formula	symmetry	case	theory	remark	result
MoSi2-type Ti2Pd	I4/mmm	Pt substituting for Pd, 5.56% Pt	DFT-HSE06	-	near-Fermi-level density of states (DOS, window half-width ≈ 0.4 eV) 0.500 states/eV per atom
Fe₃CoP₄	Pm	neutral missing P atom (site 4 of 4), 32-atom cell	DFT-PBEsol	-	near-Fermi-level density of states (DOS, window half-width ≈ 0.4 eV) 0.667 states/eV per atom; near-E_F spin polarization -29.73 %; total magnetic moment per cell 5.785 μB; largest on-site spin moment 1.063 μB
La2PtNi3As4	C222	Co substituting for Ni (5-fold site), 1 in 9	DFT-PBEsol	-	near-Fermi-level density of states (DOS, window half-width ≈ 0.4 eV) 0.500 states/eV per atom
VRh₂Ga	P4/mmm	Rh-site Ru, 1 in 16	DFT-HSE06	doubtful: the cells may differ in a second way, such as a distortion that only some of them made, so their differences needn't come from the stated change	near-Fermi-level density of states (DOS, window half-width ≈ 0.4 eV) 0.318 states/eV per atom
In₂SnGeTe₄	P2/m	-	BLYP	-	near-Fermi-level density of states (DOS, window half-width ≈ 0.4 eV) 0.422 states/eV per atom
Ti₂VCN₂	I4mm	-	PBEsol+U	-	near-Fermi-level density of states (DOS, window half-width ≈ 0.4 eV) 0.473 states/eV per atom
Hf₆Zr₂N	Fm3̄m	neutral missing Zr atom, 36-atom cell	DFT-HSE06	-	near-Fermi-level density of states (DOS, window half-width ≈ 0.4 eV) 0.758 states/eV per atom
gamma-TiAl	-	Al-site Hg, 1 in 16	DFT-r2SCAN	-	near-Fermi-level density of states (DOS, window half-width ≈ 0.4 eV) 0.813 states/eV per atom